{"compound": "FePtNi3", "space_group": "I4mm", "system": "-2% equibiaxial strain in (001)", "method": "PET-OMat-S (machine-learned potential)", "cell volume per atom [Å³/atom]": 11.9}